Calculated properties

With PBEsol+D3, we obtain for a (110) slab of chalcopyrite CuInTe2 (film thickness 6.7 Å) a surface energy per unit area of 0.56 J/m².
With DFT (PBE), we obtain for a (110) slab of ordered In0.5Ga0.5Se [#123] (film thickness 11.5 Å) a surface energy per unit area of 0.16 J/m².
Calculations on a (100) slab of Hf1 Pt1 Si2 [#31] (film thickness 8.2 Å) with PET-OMAD-S (machine-learned potential) yield a surface energy per unit area of 1.35 J/m².
With DFT (PBEsol), we obtain for a (110) slab of CsCl-type MgSc (film thickness 10.1 Å) a surface energy per unit area of 1.15 J/m².
With DFT (PBE), we obtain for a (0001) slab of akimotoite (MgSiO3) [#148] (film thickness 13.7 Å) a surface energy per unit area of 0.99 J/m².
With DFT (PBEsol), we obtain for a (001) slab of beta-FeB [#62] (film thickness 6.0 Å) (remark: doubtful: it includes the strain energy of another functional's geometry) a surface energy per unit area of 3.47 J/m².
With DFT (PBEsol), we obtain for a (11-20) slab of C1 Ge1 Si2 [#156] (film thickness 5.1 Å) a surface energy per unit area of 0.74 J/m².
Calculations on a (010) slab of Al2 Ga1 Sb3 [#44] (film thickness 13.2 Å) with DFT (PBE) yield a surface energy per unit area of 0.56 J/m².
Calculations on a (100) slab of ordered W0.5Mo0.5N [#58] (film thickness 7.4 Å) with PET-OMAD-S (machine-learned potential) yield a surface energy per unit area of 2.12 J/m².
Calculations on a (100) slab of Ag1 K1 S4 Sb2 [#5] (film thickness 17.1 Å) with r2SCAN+D4 (remark: doubtful: it includes the strain energy of another functional's geometry) yield a surface energy per unit area of 0.15 J/m².
Calculations on the (11-20) surface of PdAg3 [P-6m2] (8.4 Å film) with MACE-MPA-0 (machine-learned potential) yield a surface energy per unit area of 0.99 J/m².
Calculations on the (11-20) surface of MgZnO2 [P3m1] (6.5 Å film) with PET-OMat-S (machine-learned potential) yield a surface energy per unit area of 1.12 J/m².